Q: What does B2GP-PLYP-D3(BJ)//ωB97X-D3(BJ) give for gaseous W(CO)5(SMe2) (name: pentacarbonyl(dimethyl sulfide)tungsten) (remark: not checked against measurements)?
A: The vertical ionization energy is 7.74 eV, the adiabatic ionization energy is 7.61 eV, the vertical electron affinity is 0.16 eV, the adiabatic electron affinity (the anion is in loosely held pieces) is 0.58 eV and the anion vertical detachment energy (the anion is in loosely held pieces) is 2.44 eV.

Q: What does B2GP-PLYP-D3(BJ)//ωB97X-D3(BJ) give for gaseous SbCl3(OMe2) (name: trichloro(dimethyl ether)antimony) (remark: not checked against measurements)?
A: The vertical ionization energy is 9.88 eV, the adiabatic ionization energy is 9.26 eV, the vertical electron affinity is 0.08 eV, the adiabatic electron affinity (the anion is in loosely held pieces) is 1.64 eV and the anion vertical detachment energy (the anion is in loosely held pieces) is 3.65 eV.

Q: What does ωB97M-V//ωB97X-D3(BJ) give for gaseous MgCpCl (name: chloro(cyclopentadienyl)magnesium) (remark: not checked against measurements)?
A: The vertical ionization energy is 9.28 eV, the adiabatic ionization energy is 8.81 eV, the adiabatic electron affinity is 0.20 eV and the anion vertical detachment energy is 1.02 eV.

Task: estimate the B2GP-PLYP-D3(BJ)//ωB97X-D3(BJ) result for gaseous Cr(C2H4)(CO)4 (name: tetracarbonyl(ethylene)chromium) (remark: not checked against measurements; this method's vertical and adiabatic electronic energies are in an impossible order, so at least one is poor).
Answer: vertical ionization energy 8.62 eV

Task: estimate the PBE0-D3(BJ)//ωB97X-D3(BJ) result for gaseous NbF5(SMe2) (name: (dimethyl sulfide)pentafluoroniobium) (remark: not checked against measurements).
Answer: vertical ionization energy 10.28 eV, adiabatic ionization energy (the cation is in loosely held pieces) 8.97 eV, vertical electron affinity 0.74 eV, adiabatic electron affinity 1.44 eV and anion vertical detachment energy 2.07 eV

Task: estimate the CCSD(T)//ωB97X-D3(BJ) result for gaseous Si(CH2SiMe3)Cl3 (name: trichloro(trimethylsilylmethyl)silane) (remark: not checked against measurements).
Answer: vertical ionization energy 10.63 eV and adiabatic ionization energy 9.56 eV

Q: What does PBE0-D3(BJ)//ωB97X-D3(BJ) give for gaseous ScCp2Br (name: bromobis(cyclopentadienyl)scandium) (remark: not checked against measurements)?
A: The vertical ionization energy is 7.94 eV, the adiabatic ionization energy is 7.84 eV, the vertical electron affinity is 0.54 eV, the adiabatic electron affinity is 0.77 eV and the anion vertical detachment energy is 0.81 eV.

Task: estimate the ωB97M-V//ωB97X-D3(BJ) result for gaseous Ni(dmae)2 (name: bis(2-dimethylaminoethoxo)nickel) (remark: not checked against measurements).
Answer: vertical ionization energy 6.72 eV, adiabatic ionization energy 6.46 eV, adiabatic electron affinity 0.11 eV and anion vertical detachment energy 0.54 eV

Task: estimate the CCSD(T)//ωB97X-D3(BJ) result for gaseous AlMe3(thf) (name: trimethyl(tetrahydrofuran)aluminium) (remark: not checked against measurements).
Answer: vertical ionization energy 8.90 eV and adiabatic ionization energy 7.72 eV